First-principles data

BEEF-vdW on rescaled rev-vdW-DF2 geometries run on Sc-terminated ScSi(010) with one Si atom 0.4 Å below the surface replaced by O, axes c < a < b, O relaxes off the site (remark: the same calculation in rev-vdW-DF2 missed its lab check on pure metals; metastable, as a structure with a displaced host atom lies lower) finished: formation energy of substitutional O on the Si site relative to H2O(g) − H2(g) and Si(s) = -0.54 eV, solute segregation energy (zero at the corresponding site 5.4 Å deep, negative where this site is more stable) = -0.70 eV
r²SCAN+rVV10 on rescaled rev-vdW-DF2 geometries run on single W-for-Si substitution in the terminating Si plane of TaSi2(10-12) (remark: the same calculation in rev-vdW-DF2 missed its lab check on pure metals) finished: E_sub (W replacing Si, solid W and Si as references) = 3.27 eV, solute segregation energy (zero at the corresponding site 4.2 Å deep, negative where this site is more stable) = 0.80 eV
rev-vdW-DF2 run on Al/Sc-terminated (111) face of Al3Sc with one iodine atom substituted at a top-layer aluminum site, off-site relaxation of I (remark: this method missed its lab check on pure metals) finished: energy to replace one aluminum atom with iodine, referred to gaseous HI less half a molecule of H2 and to solid aluminum = -0.99 eV, solute segregation energy (zero at the corresponding site 4.9 Å deep, negative where this site is more stable) = -2.86 eV
BEEF-vdW on rescaled rev-vdW-DF2 geometries run on Si in place of one Ni atom 2.1 Å below the Al/Ni-terminated NiAl(110) surface (remark: the same calculation in rev-vdW-DF2 missed its lab check on pure metals) finished: reaction energy for substituting Si for Ni, consuming solid Si and forming ferromagnetic solid Ni = 1.61 eV, solute segregation energy (zero at the corresponding site 4.2 Å deep, negative where this site is more stable) = -0.51 eV
r²SCAN+rVV10 on rescaled rev-vdW-DF2 geometries run on single iridium atom substituted into the tungsten lattice 2.2 Å beneath the (110) face (remark: the same calculation in rev-vdW-DF2 missed its lab check on pure metals) finished: E_sub (Ir replacing W, solid Ir and W as references) = 0.81 eV, solute segregation energy (zero at the corresponding site 4.4 Å deep, negative where this site is more stable) = 0.04 eV
r²SCAN+rVV10 on rescaled rev-vdW-DF2 geometries run on Pt-substituted tetragonal MoSi2(110) (one Mo site, 2.3 Å below the Mo/Si-terminated surface) (remark: the same calculation in rev-vdW-DF2 missed its lab check on pure metals) finished: E_sub (Pt replacing Mo, solid Pt and Mo as references) = 1.64 eV, solute segregation energy (zero at the corresponding site 4.6 Å deep, negative where this site is more stable) = -0.47 eV
r²SCAN+rVV10 on rescaled rev-vdW-DF2 geometries run on single Al-for-Si substitution in the terminating Si plane of PtSi(011), lattice parameters b < a < c (remark: the same calculation in rev-vdW-DF2 missed its lab check on pure metals) finished: E_sub (Al replacing Si, solid Al and Si as references) = -0.52 eV, solute segregation energy (zero at the corresponding site 5.1 Å deep, negative where this site is more stable) = 0.37 eV
rev-vdW-DF2 run on Sb in place of one Si atom 2.5 Å below the Si-terminated tetragonal WSi2(112) surface (remark: this method missed its lab check on pure metals; metastable, as a structure with a displaced host atom lies lower) finished: ΔE for host + SbH3(g) → host with Sb in place of one Si + 3/2 H2(g) + Si(s) = 0.78 eV, solute segregation energy (zero at the corresponding site 4.4 Å deep, negative where this site is more stable) = 0.24 eV
r²SCAN+rVV10 on rescaled rev-vdW-DF2 geometries run on I in place of one Al atom 1.1 Å below the Al-terminated Al3Ti(110) surface, I relaxes off the site (remark: the same calculation in rev-vdW-DF2 missed its lab check on pure metals) finished: energy to replace one aluminum atom with iodine, referred to gaseous HI less half a molecule of H2 and to solid aluminum = 0.56 eV, solute segregation energy (zero at the corresponding site 4.0 Å deep, negative where this site is more stable) = -1.93 eV
RPBE on rescaled rev-vdW-DF2 geometries run on single Br-for-Si substitution 3.3 Å under the mixed Ni–Si termination of NiSi(010), lattice parameters b < a < c (remark: the same calculation in rev-vdW-DF2 missed its lab check on pure metals) finished: energy to replace one silicon atom with bromine, referred to gaseous HBr less half a molecule of H2 and to solid silicon = 3.69 eV, solute segregation energy (zero at the corresponding site 5.0 Å deep, negative where this site is more stable) = -0.05 eV
RPBE on rescaled rev-vdW-DF2 geometries run on Ta in place of one Cu atom 2.5 Å below the Cu(110) surface (remark: the same calculation in rev-vdW-DF2 missed its lab check on pure metals) finished: E_sub (Ta replacing Cu, solid Ta and Cu as references) = 0.96 eV, solute segregation energy (zero at the corresponding site 3.7 Å deep, negative where this site is more stable) = -0.23 eV
BEEF-vdW on rescaled rev-vdW-DF2 geometries run on substitutional Ag at the Co site 3.0 Å below the Co/Si-terminated CoSi(100) surface (remark: the same calculation in rev-vdW-DF2 missed its lab check on pure metals; the clean slab may be magnetic) finished: reaction energy for substituting Ag for Co, consuming solid Ag and forming ferromagnetic solid Co = 2.83 eV
RPBE on rescaled rev-vdW-DF2 geometries run on substitutional N at the Al site 2.2 Å below the Al/Rh-terminated RhAl(110) surface, off-site relaxation of N (remark: the same calculation in rev-vdW-DF2 missed its lab check on pure metals) finished: ΔE for host + NH3(g) → host with N in place of one Al + 3/2 H2(g) + Al(s) = 5.40 eV, solute segregation energy (zero at the corresponding site 4.3 Å deep, negative where this site is more stable) = -0.63 eV
r²SCAN+rVV10 on rescaled rev-vdW-DF2 geometries run on single nitrogen atom substituted into the ruthenium lattice 2.1 Å beneath the (0001) face, off-site relaxation of N (remark: the same calculation in rev-vdW-DF2 missed its lab check on pure metals) finished: ΔE for host + NH3(g) → host with N in place of one Ru + 3/2 H2(g) + Ru(s) = 3.75 eV, solute segregation energy (zero at the corresponding site 4.2 Å deep, negative where this site is more stable) = -0.56 eV
rev-vdW-DF2 run on boron replacing one tantalum atom 3.3 Å below the nitrogen-terminated (10-11) face of ε-phase TaN, off-site relaxation of B (remark: this method missed its lab check on pure metals) finished: ΔE for host + BH3(g) → host with B in place of one Ta + 3/2 H2(g) + Ta(s) = 2.63 eV
PBEsol on r²SCAN geometries run on Be_Ta in a-TaN, sample mean, one value per site (remark: not checked against measurements; a learned potential made the glass) finished: substitution energy relative to bulk Be and bulk Ta = 1.06 eV
rev-vdW-DF2 run on substitutional N at a lattice site 1.9 Å below the ferromagnetic Co(0001) surface, off-site relaxation of N (remark: this method missed its lab check on pure metals) finished: N_Co defect formation energy with chemical potentials from gas-phase NH3 minus 3/2 H2 for N and the ferromagnetic elemental solid for Co = 2.71 eV, solute segregation energy (zero at the corresponding site 4.0 Å deep, negative where this site is more stable) = 0.02 eV
rev-vdW-DF2 run on Si-terminated C54 TiSi2(111) slab with Ag substituted at one Si site 3.1 Å below the surface, indexed with a < b < c (remark: this method missed its lab check on pure metals; the clean surface is partly reconstructed) finished: E_sub (Ag replacing Si, solid Ag and Si as references) = 1.69 eV, solute segregation energy (zero at the corresponding site 4.4 Å deep, negative where this site is more stable) = -0.22 eV
rev-vdW-DF2 run on F in place of one Si atom 5.0 Å below the Si/Ti-terminated TiSi(210) surface, axes b < c < a, F relaxes off the site (remark: this method missed its lab check on pure metals) finished: energy to replace one silicon atom with fluorine, referred to gaseous HF less half a molecule of H2 and to solid silicon = 1.41 eV
r²SCAN+rVV10 on rescaled rev-vdW-DF2 geometries run on Al-terminated (001) surface of θ-CuAl2 with one first-layer Al atom replaced by Ag (remark: the same calculation in rev-vdW-DF2 missed its lab check on pure metals) finished: E_sub (Ag replacing Al, solid Ag and Al as references) = 0.27 eV, solute segregation energy (zero at the corresponding site 4.7 Å deep, negative where this site is more stable) = -0.26 eV
rev-vdW-DF2 run on S in place of one Ir atom in the top plane of the stepped Ir(211) surface, S relaxes off the site (remark: this method missed its lab check on pure metals) finished: formation energy of substitutional S on the Ir site relative to H2S(g) − H2(g) and Ir(s) = -1.78 eV, solute segregation energy (zero at the corresponding site 4.6 Å deep, negative where this site is more stable) = -4.18 eV
BEEF-vdW on rescaled rev-vdW-DF2 geometries run on Ti in place of one Si atom 4.1 Å below the Si-terminated NbSi2(10-12) surface (remark: the same calculation in rev-vdW-DF2 missed its lab check on pure metals) finished: E_sub (Ti replacing Si, solid Ti and Si as references) = 1.00 eV
rev-vdW-DF2 run on single Zn-for-Ir substitution 2.3 Å under the mixed Al–Ir termination of IrAl(110) (remark: this method missed its lab check on pure metals) finished: E_sub (Zn replacing Ir, solid Zn and Ir as references) = 1.39 eV, solute segregation energy (zero at the corresponding site 4.4 Å deep, negative where this site is more stable) = -0.59 eV
rev-vdW-DF2 run on C in place of one Ti atom 3.8 Å below the Si/Ti-terminated Ti5Si3(0001) surface, C relaxes off the site (remark: this method missed its lab check on pure metals) finished: substitution energy of C for Ti (C referenced to gas-phase CH4 minus 2 H2, Ti to solid Ti) = 5.01 eV
r²SCAN+rVV10 on rescaled rev-vdW-DF2 geometries run on single zirconium atom substituted into the molybdenum lattice 2.1 Å beneath the (110) face (remark: the same calculation in rev-vdW-DF2 missed its lab check on pure metals) finished: E_sub (Zr replacing Mo, solid Zr and Mo as references) = -0.12 eV, solute segregation energy (zero at the corresponding site 4.4 Å deep, negative where this site is more stable) = 0.09 eV
RPBE on rescaled rev-vdW-DF2 geometries run on one titanium atom substituting for nickel in the uppermost plane of the nickel-terminated (100) face of delta-Ni2Si, lattice parameters b < a < c (remark: the same calculation in rev-vdW-DF2 missed its lab check on pure metals; the clean slab may be magnetic) finished: reaction energy for substituting Ti for Ni, consuming solid Ti and forming ferromagnetic solid Ni = 0.12 eV
BEEF-vdW on rescaled rev-vdW-DF2 geometries run on Si-terminated ZrSi2(021) with one Zr atom 4.6 Å below the surface replaced by C, axes c < a < b, C relaxes off the site (remark: the same calculation in rev-vdW-DF2 missed its lab check on pure metals) finished: substitution energy of C for Zr (C referenced to gas-phase CH4 minus 2 H2, Zr to solid Zr) = 6.53 eV
PBEsol on r²SCAN geometries run on Rh on Ru's site in amorphous Ru80P20, mean over sites (remark: not checked against measurements; a learned potential made the glass) finished: substitution energy relative to bulk Rh and bulk Ru = -0.19 eV
r2SCAN run on Cu_Ru in a-Ru50Ta50, sample mean, one value per site (remark: not checked against measurements; a learned potential made the glass; only 2 sites gave a value) finished: substitution energy relative to bulk Cu and bulk Ru = 0.39 eV
rev-vdW-DF2 run on Hf in place of one Si atom 2.7 Å below the Si-terminated IrSi(011) surface, axes b < a < c (remark: this method missed its lab check on pure metals; a whole plane shifted sideways, so it may depend on the slab's size) finished: E_sub (Hf replacing Si, solid Hf and Si as references) = -0.24 eV
r²SCAN+rVV10 on rescaled rev-vdW-DF2 geometries run on Si-terminated Mo3Si(110) with one Mo atom replaced by Si at a depth of 0.6 Å (remark: the same calculation in rev-vdW-DF2 missed its lab check on pure metals) finished: E_sub (Si replacing Mo, solid Si and Mo as references) = 1.07 eV, solute segregation energy (zero at the corresponding site 4.1 Å deep, negative where this site is more stable) = -0.09 eV
rev-vdW-DF2 run on one Ga atom replacing one Si atom 1.5 Å under the Si-terminated (111) face of CoSi2 (remark: this method missed its lab check on pure metals; the thin clean slab is slightly more stable with its upper planes slid) finished: ΔE for host + GaH3(g) → host with Ga in place of one Si + 3/2 H2(g) + Si(s) = -0.79 eV, solute segregation energy (zero at the corresponding site 6.1 Å deep, negative where this site is more stable) = 0.06 eV